Relaxed structures from a DFT study of a C vacancy near the interface of SiO2 on 4H-SiC(1-100)

They can include metastable forms and reference structures, such as a clean host or a free molecule. Learned potentials proposed many of the starting structures, and made any amorphous part.

A periodic cell (C79H4O69Si112, charge -2), relaxed in r2SCAN:
264
Lattice="12.3112 0 0 0 10.0772 0 -0.1149 0.7693 25.09" pbc="T T T"
Si 7.654 5.159 0.199
Si 4.556 5.265 0.183
C 7.788 7.063 0.208
C 1.517 7.172 0.243
C 4.632 7.182 0.157
H 3.05 10.017 0.176
Si 1.509 5.281 0.329
Si 10.789 5.134 0.362
C 10.773 7.026 0.374
C 6.105 4.568 1.048
Si 6.128 2.681 1.132
Si 3.057 2.765 1.136
C 9.19 4.534 1.124
Si 3.081 7.752 1.147
Si 6.189 7.766 1.065
Si 0.031 2.636 1.193
Si 9.229 2.689 1.22
C 0.025 4.524 1.188
C 3.063 4.664 1.186
Si -0.003 7.749 1.198
Si 9.244 7.752 1.202
C 3.068 9.617 1.199
C 6.196 9.649 1.154
C 9.225 9.647 1.174
C 12.263 9.626 1.2
Si 4.615 0.198 2.029
C 4.585 2.093 1.987
C 7.678 2.084 2.037
Si 1.53 0.181 2.064
Si 7.694 0.19 2.087
Si 10.753 0.178 2.108
C 1.572 2.072 2.065
C 10.778 2.072 2.08
Si 6.134 5.208 2.886
Si 9.214 5.207 2.922
C -0.003 7.082 2.947
C 3.074 7.121 2.92
C 6.172 7.108 2.851
C 9.233 7.103 2.944
Si 0.014 5.178 2.976
Si 3.077 5.23 2.966
Si 4.596 2.684 3.811
Si 7.691 2.705 3.809
C 4.615 4.587 3.808
C 7.678 4.596 3.792
C 10.759 4.58 3.822
Si 1.533 7.723 3.844
Si 4.621 7.749 3.79
Si 7.684 7.741 3.81
Si 10.77 7.722 3.845
C 1.516 9.611 3.823
C 4.616 9.626 3.794
C 7.688 9.625 3.833
Si 1.602 2.674 3.9
Si 10.786 2.692 3.855
C 1.553 4.565 3.859
C 10.755 9.612 3.856
C 6.172 2.079 4.618
Si -0.007 0.172 4.735
Si 3.066 0.174 4.715
Si 6.136 0.2 4.7
Si 9.216 0.182 4.733
C 0.011 2.066 4.728
C 9.229 2.078 4.707
C 3.139 2.039 4.765
Si 4.601 5.231 5.599
Si 10.765 5.21 5.61
Si 7.683 5.253 5.581
C 1.505 7.063 5.607
C 4.599 7.127 5.56
C 7.68 7.141 5.577
C 10.749 7.105 5.613
Si 1.569 5.157 5.655
Si 6.008 2.778 6.374
C 6.166 4.669 6.442
C 2.983 9.542 6.449
Si 0.032 2.679 6.516
Si 9.183 2.708 6.484
C -0.02 4.573 6.509
C 3.125 4.573 6.53
C 9.217 4.599 6.477
Si -0.024 7.725 6.501
Si 3.04 7.707 6.475
Si 6.119 7.766 6.461
Si 9.204 7.757 6.483
C 6.103 9.644 6.462
C 9.196 9.645 6.502
C 12.268 9.611 6.5
Si 3.611 2.55 6.78
C 7.592 2.101 7.315
Si 4.478 10.294 7.295
Si 7.624 10.288 7.346
C 1.53 2.042 7.399
C 10.74 2.089 7.39
Si 1.5 10.265 7.375
Si 10.74 10.271 7.388
Si 6.098 5.251 8.223
C 6.119 7.144 8.238
Si 3.055 5.23 8.278
Si 9.193 5.236 8.254
Si 12.262 5.217 8.284
C 3.033 7.123 8.277
C 9.19 7.133 8.263
C 12.256 7.114 8.293
Si 4.424 2.794 9
Si 1.461 2.679 9.121
Si 7.595 2.723 9.074
C 7.633 4.612 9.085
Si 4.585 7.756 9.133
Si 7.645 7.771 9.133
C 4.546 9.627 9.107
C 7.643 9.654 9.127
Si 10.722 2.716 9.176
C 1.478 4.584 9.16
C 10.709 4.611 9.209
C 4.593 4.675 9.216
Si 1.496 7.749 9.155
Si 10.712 7.756 9.173
C 1.474 9.624 9.167
C 10.73 9.643 9.173
C 6.013 2.098 9.871
Si 6.068 10.293 9.946
C 2.984 2.05 9.978
C 9.142 2.093 9.992
Si 3.028 10.248 10.007
Si 9.179 10.289 10.021
C 12.251 2.108 10.129
Si 12.264 10.283 10.077
Si 7.616 5.252 10.824
Si 1.463 5.242 10.915
C 1.492 7.133 10.944
C 4.631 7.148 10.946
C 7.649 7.153 10.928
Si 4.62 5.262 10.985
Si 10.693 5.267 11.008
C 10.687 7.161 10.992
Si 2.99 2.715 11.631
Si 6.003 2.698 11.642
C 6.102 9.704 11.736
Si 9.164 2.7 11.757
C 3.006 4.606 11.763
C 6.177 4.568 11.844
C 9.09 4.577 11.76
Si 3.081 7.719 11.785
Si 6.139 7.832 11.813
Si 12.256 7.776 11.807
C 3.039 9.585 11.807
C 9.188 9.707 11.822
Si -0.055 2.763 11.935
C 12.233 4.66 11.935
Si 9.146 7.83 11.856
C -0.05 9.639 11.89
C 4.485 2.111 12.594
C 7.552 2.133 12.578
Si 4.562 10.298 12.64
Si 7.61 10.349 12.634
C 1.571 2.069 12.687
C 10.679 2.101 12.712
Si 1.537 10.243 12.69
Si 10.724 10.306 12.775
O 8.67 4.946 13.142
O 3.247 6.946 13.25
O 12.206 7.121 13.32
Si 7.12 4.447 13.485
Si 2.958 5.352 13.454
O 6.353 7.527 13.454
O 8.948 7.582 13.501
Si 0.053 5.521 13.605
H 10.586 2.491 13.735
O 7.265 2.835 13.846
O 2.096 2.526 13.996
H 4.615 9.842 14.048
Si 3.743 2.792 14.123
O 1.53 5.263 14.207
O 1.69 9.732 14.232
O 7.584 9.753 14.166
O 3.967 4.421 14.348
Si 7.629 8.124 14.31
O 10.791 9.84 14.363
O 6.615 5.117 14.839
O 11.36 5.113 14.813
O 4.198 2.093 15.491
Si 1.74 9.01 15.662
O 2.774 7.75 15.754
O 7.629 7.847 15.915
Si 11.167 9.423 15.88
O 0.216 8.531 15.976
Si 11.33 4.705 16.37
Si 6.102 5.166 16.358
O 11.005 3.12 16.469
O 5.078 6.425 16.457
O 9.944 8.683 16.612
O 11.495 0.631 16.794
Si 3.983 7.538 16.823
O 2.265 10.102 16.761
Si 4.192 2.852 16.913
O 5.48 3.801 16.974
O 2.952 3.875 17.1
O 0.447 4.945 17.143
O 10.136 5.482 17.119
O 4.618 9.039 17.088
O 7.432 5.267 17.228
Si 8.484 8.364 17.224
Si 11.69 2.047 17.465
O 0.931 2.434 17.707
Si 3.58 10.161 17.716
Si 1.528 3.938 17.836
O 4.163 1.585 17.936
Si 8.787 5.546 18.008
O 7.769 9.653 17.963
O 3.262 7.11 18.218
O 8.638 7.155 18.336
O 11.036 2.153 18.934
O 8.873 4.374 19.149
O 3.194 9.601 19.193
O 1.808 4.337 19.376
Si 8.025 10.206 19.501
Si 3.348 8.021 19.557
O 9.6 9.795 19.618
O 7.895 1.79 19.783
O 4.835 7.781 20.135
Si 8.56 3.256 20.319
O 11.713 8.168 20.344
Si 11.287 2.17 20.535
O 2.101 7.605 20.471
O 7.024 9.318 20.476
Si 10.683 9.378 20.745
Si 1.216 4.347 20.882
O 11.544 0.649 21.04
O 0.206 3.09 21.019
O 9.91 2.803 21.097
O 0.398 5.745 21.061
Si 0.627 7.353 21.079
Si 6.123 8.063 21.071
O 6.951 6.672 21.226
O 7.784 4.181 21.437
O 2.449 4.15 21.944
O 9.688 8.972 21.939
Si 7.816 5.651 22.167
O 9.261 6.427 22.33
O 5.497 8.32 22.527
O 0.637 7.911 22.576
Si 9.396 7.887 23.073
O 2.959 8.956 23.113
Si 2.758 4.505 23.504
Si 4.495 8.917 23.63
O 7.336 5.473 23.711
Si 1.432 8.788 23.665
O 0.799 10.303 23.69
O 5.004 10.48 23.724
O 4.114 5.413 23.75
O 7.683 0.896 23.855
O 10.532 0.863 23.885
O 1.475 5.426 23.904
O 8.014 8.228 23.894
H 10.738 5.495 24.037
O 10.674 8.117 24.041
Si 12.015 1.031 24.585
Si 6.203 1.108 24.558
Si 9.108 1.201 24.605
O 2.868 3.253 24.564
O 5.991 2.719 24.729
O -0.053 2.647 24.788
O 9.137 2.825 24.799

A periodic cell (C79H4O69Si112, charge -2), relaxed in r2SCAN:
264
Lattice="12.3112 0 0 0 10.0772 0 -0.1149 0.7693 25.09" pbc="T T T"
Si 7.631 5.168 0.192
Si 4.537 5.28 0.176
C 7.767 7.072 0.201
C 1.498 7.186 0.234
C 4.613 7.194 0.151
H 3.045 10.031 0.166
Si 1.486 5.295 0.314
Si 10.757 5.149 0.35
C 10.75 7.039 0.368
C 6.082 4.577 1.044
Si 6.105 2.69 1.13
Si 12.298 2.651 1.143
Si 3.033 2.78 1.119
C 9.162 4.543 1.118
Si 3.063 7.767 1.139
Si 6.17 7.776 1.062
Si 9.197 2.697 1.207
C -0.005 4.54 1.165
C 3.041 4.677 1.176
Si 9.221 7.762 1.198
Si 12.287 7.764 1.186
C 3.05 9.634 1.19
C 12.238 9.641 1.177
C 6.175 9.658 1.15
C 9.202 9.655 1.163
Si 1.503 0.197 2.038
Si 4.598 0.206 2.029
C 1.523 2.09 2.001
C 4.559 2.105 1.987
C 7.653 2.089 2.035
Si 7.676 0.193 2.085
Si 10.73 0.189 2.093
C 10.75 2.084 2.057
C 6.154 7.118 2.848
Si 6.114 5.219 2.882
Si 9.186 5.216 2.919
C 3.061 7.139 2.914
C 9.213 7.11 2.941
C 12.291 7.104 2.937
Si 12.29 5.205 2.951
Si 3.054 5.251 2.952
Si 1.512 2.709 3.8
Si 4.577 2.707 3.801
Si 7.664 2.709 3.81
Si 10.747 2.702 3.831
C 1.515 4.601 3.833
C 4.591 4.604 3.803
C 7.652 4.599 3.793
C 10.733 4.591 3.808
Si 7.667 7.739 3.818
Si 10.753 7.736 3.837
Si 1.522 7.75 3.832
Si 4.608 7.761 3.796
C 1.498 9.634 3.802
C 4.601 9.643 3.797
C 7.68 9.623 3.827
C 10.741 9.623 3.843
C 3.02 2.083 4.637
C 6.148 2.084 4.625
Si 3.046 0.193 4.703
Si 6.136 0.197 4.712
Si 9.205 0.182 4.733
Si 12.287 0.184 4.721
C 9.208 2.081 4.705
C 12.283 2.083 4.699
Si 1.531 5.213 5.628
Si 4.592 5.217 5.601
Si 7.641 5.215 5.597
Si 10.74 5.229 5.596
C 1.532 7.126 5.612
C 4.602 7.134 5.576
C 7.654 7.125 5.593
C 10.749 7.116 5.603
Si 3.063 2.583 6.48
Si 6.108 2.587 6.466
Si 9.216 2.706 6.493
Si 12.272 2.708 6.486
C 3.075 4.551 6.502
C 6.106 4.55 6.471
C 9.207 4.599 6.475
C 12.271 4.6 6.491
Si -0.021 7.744 6.497
Si 9.203 7.745 6.485
Si 3.087 7.821 6.495
Si 6.111 7.824 6.487
C 9.221 9.629 6.5
C 12.275 9.627 6.493
C 3.052 9.711 6.474
C 6.131 9.715 6.478
Si 4.589 0.915 7.314
C 1.443 2.079 7.361
C 7.72 2.08 7.356
C 10.75 2.091 7.391
Si 1.514 10.269 7.364
Si 7.667 10.271 7.363
Si 10.752 10.268 7.388
Si 6.108 5.212 8.225
C 6.138 7.125 8.24
Si 3.073 5.209 8.272
Si 9.204 5.228 8.26
Si 12.268 5.225 8.278
C -0.035 7.118 8.286
C 3.071 7.125 8.265
C 9.211 7.121 8.266
Si 4.599 2.577 9.056
Si 1.492 2.69 9.125
Si 7.658 2.7 9.122
C 1.494 4.588 9.148
C 7.653 4.596 9.098
Si 1.525 7.747 9.145
Si 4.623 7.808 9.117
Si 7.667 7.753 9.144
C 7.681 9.632 9.149
C 4.597 9.682 9.14
Si 10.751 2.709 9.183
C 4.611 4.549 9.152
C 10.729 4.604 9.208
Si 10.732 7.751 9.175
C 1.502 9.626 9.157
C 10.757 9.639 9.176
C 3.019 2.039 9.967
C 6.143 2.065 10.023
C 9.2 2.081 10.031
Si 3.071 10.227 10.011
Si 6.118 10.264 10.004
Si 9.211 10.274 10.042
C -0.018 2.099 10.117
Si -0.016 10.271 10.076
Si 7.645 5.232 10.842
Si 1.491 5.233 10.909
C 1.522 7.123 10.933
C 4.666 7.111 10.921
C 7.683 7.131 10.94
Si 4.649 5.205 10.958
Si 10.719 5.256 11.011
C 10.715 7.151 10.993
Si 3.029 2.694 11.628
Si 6.077 2.671 11.735
Si 9.207 2.683 11.799
C 3.035 4.584 11.752
C 9.123 4.561 11.777
Si 3.118 7.695 11.773
Si -0.024 7.764 11.803
Si 6.17 7.797 11.829
C 3.066 9.56 11.82
C 6.147 9.669 11.79
C 9.221 9.693 11.845
Si -0.013 2.75 11.93
C 6.21 4.548 11.873
C -0.044 4.648 11.928
Si 9.176 7.816 11.869
C -0.019 9.626 11.886
C 4.516 2.086 12.614
C 1.607 2.051 12.68
C 7.61 2.119 12.669
C 10.735 2.086 12.725
Si 1.568 10.223 12.692
Si 4.591 10.268 12.66
Si 7.649 10.329 12.689
Si 10.762 10.29 12.783
O 8.704 4.948 13.155
O 3.284 6.923 13.24
O 12.243 7.107 13.316
Si 2.994 5.331 13.446
Si 7.16 4.45 13.522
O 6.389 7.481 13.471
O 8.985 7.559 13.514
Si 0.088 5.507 13.6
H 10.665 2.472 13.751
O 7.334 2.848 13.927
O 2.114 2.512 13.994
Si 3.76 2.768 14.132
H 4.622 9.82 14.072
O 1.564 5.246 14.199
O 1.692 9.731 14.242
O 7.627 9.713 14.212
O 3.997 4.399 14.345
Si 7.662 8.082 14.329
O 10.825 9.826 14.37
O 11.386 5.098 14.801
O 6.661 5.127 14.878
O 4.2 2.076 15.508
O 2.791 7.751 15.748
Si 1.751 9.005 15.668
O 7.658 7.798 15.934
Si 11.187 9.411 15.889
O 0.232 8.515 15.99
Si 11.331 4.691 16.357
Si 6.109 5.167 16.383
O 11.015 3.104 16.459
O 5.078 6.421 16.467
O 9.959 8.68 16.618
O 11.514 0.619 16.805
Si 3.988 7.538 16.829
O 2.271 10.098 16.768
Si 4.192 2.848 16.923
O 5.48 3.796 16.977
O 2.952 3.873 17.1
O 0.439 4.94 17.143
O 10.116 5.458 17.084
O 4.623 9.038 17.106
Si 8.505 8.348 17.234
O 7.406 5.273 17.3
Si 11.696 2.04 17.467
O 0.934 2.433 17.717
Si 3.582 10.16 17.729
Si 1.527 3.939 17.834
O 4.16 1.586 17.953
Si 8.797 5.539 18.018
O 7.772 9.636 17.961
O 3.25 7.111 18.217
O 8.68 7.148 18.353
O 11.033 2.152 18.932
O 8.908 4.366 19.157
O 3.186 9.6 19.204
O 1.805 4.346 19.373
Si 8.021 10.203 19.495
Si 3.338 8.018 19.559
O 9.598 9.8 19.612
O 7.893 1.789 19.778
O 4.825 7.776 20.135
Si 8.565 3.251 20.32
O 11.703 8.164 20.336
Si 11.285 2.164 20.533
O 2.091 7.599 20.472
O 7.017 9.317 20.471
Si 10.678 9.377 20.738
Si 1.208 4.349 20.875
O 0.204 3.087 21.012
O 11.546 10.72 21.035
O 9.907 2.788 21.105
O 0.382 5.743 21.058
Si 0.614 7.349 21.074
Si 6.112 8.066 21.068
O 6.936 6.673 21.226
O 7.782 4.181 21.431
O 2.443 4.159 21.935
O 9.677 8.974 21.929
Si 7.805 5.651 22.162
O 9.246 6.432 22.327
O 5.484 8.333 22.523
O 0.62 7.911 22.571
Si 9.379 7.894 23.066
O 2.94 8.965 23.105
Si 2.748 4.519 23.491
Si 4.476 8.927 23.622
O 4.1 5.43 23.742
O 7.319 5.475 23.705
Si 1.412 8.797 23.654
O 0.772 10.31 23.671
O 4.977 10.492 23.721
O 7.652 0.902 23.846
O 10.497 0.864 23.866
O 1.461 5.435 23.893
O 7.998 8.236 23.887
H 10.699 5.508 24.026
O 10.656 8.129 24.035
O 2.861 3.266 24.549
Si 11.982 1.038 24.558
Si 6.177 1.118 24.554
Si 9.078 1.207 24.593
O -0.104 2.66 24.74
O 5.964 2.729 24.729
O 9.103 2.831 24.787

A periodic cell (C79H4O69Si112, charge -2), relaxed in HSE06:
264
Lattice="12.3112 0 0 0 10.0772 0 -0.1149 0.7693 25.09" pbc="T T T"
Si 7.628 5.181 0.22
Si 4.533 5.296 0.208
C 7.769 7.089 0.223
C 4.615 7.213 0.179
H 3.052 10.057 0.214
Si 1.487 5.311 0.348
C 1.499 7.203 0.265
Si 10.753 5.162 0.387
C 10.749 7.057 0.391
C 6.079 4.595 1.078
Si 6.172 7.79 1.093
Si -0.002 2.666 1.203
Si 6.096 2.709 1.196
Si 3.039 2.805 1.174
C -0.004 4.553 1.195
C 9.156 4.559 1.153
C 3.042 4.7 1.211
Si 3.066 7.785 1.168
Si 9.219 7.775 1.229
Si 12.287 7.779 1.215
C 3.055 9.652 1.234
C 6.171 9.673 1.202
C 9.193 9.672 1.219
C 12.245 9.658 1.229
Si 9.18 2.715 1.276
Si 1.514 0.218 2.088
Si 4.598 0.226 2.08
Si 7.664 0.213 2.141
Si 10.73 0.204 2.132
C 1.544 2.109 2.077
C 4.556 2.124 2.063
C 7.627 2.107 2.122
C 10.749 2.097 2.09
Si 6.113 5.237 2.911
Si 9.182 5.229 2.942
C 6.154 7.138 2.879
C 3.061 7.161 2.943
Si 12.291 5.218 2.973
Si 3.053 5.272 2.983
C 9.211 7.127 2.967
C 12.294 7.12 2.96
C 4.59 4.623 3.827
C 7.65 4.612 3.815
C 10.732 4.608 3.823
Si 4.609 7.78 3.822
Si 7.669 7.764 3.842
C 4.601 9.665 3.845
Si 1.54 2.725 3.886
Si 4.575 2.73 3.886
Si 7.634 2.724 3.905
Si 10.747 2.72 3.853
C 1.514 4.615 3.853
Si 10.753 7.748 3.858
Si 1.519 7.776 3.853
C 10.742 9.636 3.873
C 1.514 9.663 3.852
C 7.665 9.651 3.881
Si 12.287 0.201 4.747
C 9.211 2.094 4.724
C 12.281 2.096 4.717
Si 3.062 0.214 4.767
Si 6.118 0.216 4.778
Si 9.208 0.198 4.76
C 3.068 2.107 4.8
C 6.093 2.107 4.797
Si 10.741 5.239 5.608
Si 1.5 5.262 5.623
Si 4.591 5.254 5.61
Si 7.671 5.262 5.593
C 1.502 7.15 5.612
C 4.602 7.149 5.59
C 7.685 7.146 5.596
C 10.75 7.126 5.615
C 6.157 4.668 6.44
Si 9.228 2.714 6.498
Si 12.264 2.716 6.491
C 9.214 4.605 6.474
C 12.265 4.607 6.491
C 3.02 4.672 6.47
Si -0.031 7.755 6.511
Si 3.06 7.759 6.508
Si 6.139 7.762 6.498
Si 9.214 7.756 6.499
C 3.048 9.635 6.513
C 6.136 9.635 6.516
C 9.223 9.637 6.513
C 12.278 9.636 6.506
Si 3.033 2.778 6.637
Si 6.141 2.78 6.631
C 7.742 2.076 7.346
C 1.426 2.076 7.353
C 10.753 2.095 7.392
Si 1.507 10.274 7.384
Si 7.677 10.275 7.379
Si 10.754 10.276 7.4
Si 4.592 10.28 7.47
Si 6.111 5.218 8.222
C 6.158 7.109 8.249
Si 3.069 5.212 8.269
Si 9.207 5.218 8.257
Si 12.265 5.215 8.278
C 3.053 7.107 8.274
C 9.217 7.111 8.265
C 12.272 7.107 8.284
Si 4.597 2.509 8.463
Si 1.498 2.662 9.111
Si 7.655 2.674 9.103
C 1.488 4.564 9.129
C 4.608 4.559 9.086
C 7.658 4.574 9.072
Si 1.516 7.729 9.144
Si 7.678 7.737 9.143
C 7.694 9.611 9.139
Si 10.753 2.701 9.178
C 10.727 4.594 9.204
Si 4.625 7.676 9.154
Si 10.733 7.738 9.176
C 4.598 9.506 9.177
C 1.493 9.605 9.152
C 10.759 9.627 9.172
C 3.083 1.989 9.79
C 6.083 2.016 9.832
C 9.205 2.064 10.009
Si 3.07 10.201 9.984
Si 6.123 10.24 9.965
Si 9.216 10.263 10.032
C -0.021 2.08 10.095
Si -0.019 10.256 10.073
Si 7.646 5.205 10.807
Si 4.644 5.145 10.883
Si 1.486 5.202 10.883
C 4.67 7.042 10.929
C 1.517 7.095 10.92
C 7.687 7.106 10.927
Si 10.713 5.236 11.005
C 10.714 7.131 10.986
Si 3.072 2.648 11.476
Si 6.052 2.632 11.567
C 3.037 4.539 11.689
Si 3.12 7.653 11.749
C 6.144 9.636 11.74
Si 9.207 2.663 11.766
C 6.201 4.502 11.789
C 9.115 4.541 11.763
Si -0.023 7.736 11.793
Si 6.17 7.764 11.806
C 3.076 9.524 11.78
C 9.225 9.674 11.825
Si -0.005 2.724 11.891
C -0.047 4.623 11.909
Si 9.174 7.798 11.853
C -0.019 9.6 11.875
C 4.526 2.056 12.511
C 1.638 2.024 12.579
C 7.582 2.095 12.569
Si 1.581 10.199 12.649
Si 4.598 10.25 12.602
Si 7.639 10.31 12.629
C 10.739 2.068 12.698
Si 10.763 10.275 12.769
O 8.668 4.91 13.114
O 3.267 6.881 13.21
O 12.246 7.073 13.3
Si 7.119 4.399 13.442
Si 2.993 5.284 13.382
O 6.389 7.483 13.449
O 8.978 7.55 13.495
Si 0.097 5.476 13.582
H 10.673 2.457 13.721
O 7.276 2.794 13.812
O 2.141 2.491 13.863
Si 3.777 2.747 14.027
H 4.634 9.833 14.022
O 1.575 5.198 14.156
O 1.714 9.716 14.203
O 7.617 9.719 14.16
O 4.009 4.368 14.272
Si 7.659 8.094 14.298
O 10.821 9.829 14.362
O 6.621 5.08 14.797
O 11.415 5.081 14.807
O 4.181 2.075 15.427
Si 1.761 8.996 15.632
O 2.785 7.731 15.736
O 7.659 7.833 15.905
Si 11.19 9.415 15.877
O 0.239 8.528 15.962
Si 6.108 5.141 16.311
Si 11.357 4.677 16.361
O 5.08 6.395 16.429
O 11.04 3.091 16.457
O 9.965 8.684 16.613
O 2.293 10.086 16.726
O 11.518 0.613 16.805
Si 4.199 2.828 16.849
Si 3.995 7.515 16.799
O 5.485 3.776 16.915
O 2.96 3.839 17.097
O 10.142 5.433 17.097
O 4.639 9.011 17.054
O 0.459 4.916 17.159
O 7.432 5.252 17.19
Si 8.505 8.353 17.214
Si 11.709 2.029 17.471
O 0.944 2.414 17.736
Si 3.612 10.143 17.669
Si 1.547 3.914 17.848
O 4.205 1.56 17.869
Si 8.785 5.523 17.971
O 7.788 9.633 17.97
O 3.285 7.107 18.207
O 8.658 7.129 18.306
O 11.041 2.147 18.932
O 8.843 4.367 19.129
O 3.226 9.608 19.153
O 1.828 4.324 19.387
Si 3.352 8.034 19.534
Si 8.015 10.206 19.504
O 9.584 9.8 19.651
O 7.882 1.793 19.789
O 4.816 7.784 20.156
Si 8.541 3.269 20.311
O 2.087 7.658 20.441
O 11.704 8.195 20.378
Si 11.276 2.191 20.531
O 7.004 9.326 20.474
Si 10.67 9.4 20.774
Si 1.221 4.359 20.886
O 0.188 3.12 21.015
O 11.521 0.678 21.061
O 9.898 2.829 21.079
O 0.426 5.772 21.053
Si 0.635 7.382 21.081
Si 6.098 8.087 21.087
O 6.918 6.696 21.27
O 7.78 4.208 21.434
O 2.43 4.161 21.978
O 9.683 8.993 21.974
Si 7.795 5.668 22.185
O 9.232 6.453 22.354
O 5.47 8.382 22.535
O 0.66 7.922 22.585
Si 9.374 7.907 23.099
O 2.941 9.014 23.155
Si 2.743 4.529 23.534
O 7.323 5.487 23.733
Si 1.414 8.817 23.685
Si 4.478 8.96 23.654
O 0.751 10.318 23.712
O 4.092 5.442 23.779
O 4.983 10.518 23.773
O 7.648 0.921 23.906
O 10.492 0.902 23.94
O 1.461 5.446 23.933
O 8 8.247 23.93
H 10.686 5.527 24.061
O 10.65 8.127 24.071
Si 6.176 1.139 24.613
Si 11.984 1.058 24.614
O 2.865 3.287 24.605
Si 9.067 1.23 24.658
O -0.075 2.671 24.806
O 5.957 2.744 24.8
O 9.062 2.849 24.86
